Computed values

PET-OMAD-S (machine-learned potential) predicts that As5Ga5InSb (space group P3m1) has a bulk elastic modulus of 58 GPa. PET-OMat-S (machine-learned potential) gives HfTi4C2N3 (space group R3m) a bulk elastic modulus of 253 GPa. SevenNet-0 (machine-learned potential) gives Hg4SSe2Te (space group P3m1) a bulk elastic modulus of 40 GPa. PET-OMAD-S (machine-learned potential) gives As2Ga3P (space group I-4m2) (on the lattice of In3PAs2) a bulk elastic modulus of 20 GPa.